Calculated properties

compound & symmetry & theory & remark & result \\
\hline
LiMn$_{6}$Ge$_{6}$ & P6/mmm & r2SCAN & the magnetic order is undecided & largest atomic moment 2.53 μB; magnetisation 0.90 T; size of the spin polarisation at Fermi level 31 %; lead of parallel spins over the best other order 1 meV per magnetic atom \\
Nb$_{2}$Fe$_{9}$Ni$_{3}$P$_{7}$ & P$\bar{6}$ & r2SCAN & the magnetic order is undecided & largest atomic moment 2.38 μB; magnetisation 0.34 T; size of the spin polarisation at Fermi level 32 % \\